With HSE06 hybrid DFT, we obtain for a Sb atom occupying a Sn lattice site complexed with an Al atom occupying a Sn lattice site (Sb<sub>Sn</sub>–Al<sub>Sn</sub>) in cassiterite (SnO<sub>2</sub>) (charge +1, spin 1/2, about C1 symmetry, nucleus: Sn with 6 O at 2.06 to 2.10 Å, 4.85 Å from the atom with the most spin) (remark: the isotropic part lacks core polarization) a principal ¹¹⁹Sn hyperfine coupling constant of smallest magnitude of 12.7 MHz, a principal ¹¹⁹Sn hyperfine coupling constant of intermediate magnitude of 14.8 MHz and a largest-magnitude principal value of the ¹¹⁹Sn hyperfine tensor of 14.9 MHz.